crystal	case	functional	remark	segregation energy relative to the film center (negative if favorable) [eV per La]
isolated slab with 6 metal-atom layers built from bulk antipolar Pbca HfO2 in the (001) orientation	indexed with a = 10.0 Å, b = 5.2 Å, c = 5.0 Å, no adsorbates, La-doped in the first cation layer, 2 La on Hf sites and 1 O vacancy per 52 Å² cell	one-shot HSE06 on r2SCAN+rVV10 orbitals and geometries	the same calculation in r2SCAN+rVV10 missed its lab check	-1.128